First-principles data

ωB97M-V/SMD//B3LYP-D4 gives the intermediate in the aqueous cleavage of the Si-Si bond of Si(OH)-Si across the dimer of a nine-atom cage cut from Si(100) and capped with H (a cluster model of silicon) by water (3 further explicit waters, in pure water, direct path with no adduct; at this point: with the bond broken and a new group on the center) an intrinsic atomic orbital charge on the central Si of 1.06 e and an intrinsic atomic orbital charge on the leaving Si of -0.39 e.